1. a-SiO2 with an OH site density of 4.1 sites/nm², HfCl4 adsorbed on a full inhibitor layer of acetic acid (bound by AcOH + OH* → C2H3O2* + H2O; 3.4 per nm²), simulation cell cross-section 1.45 nm²: transition-state theory on optB88-vdW//r²SCAN+rVV10 (remark: not checked against measurements; one patch of a glass that a learned potential made; the slab has a lower form; with estimated vibrations) kB T² d ln k_des/dT for molecular desorption at 250 °C 1.36 eV, log10 of the rate constant for non-dissociative desorption in s⁻¹ at 150 °C 1.6, log10 of the rate constant for non-dissociative desorption in s⁻¹ at 250 °C 4.7, log10 of the rate constant for non-dissociative desorption in s⁻¹ at 350 °C 6.8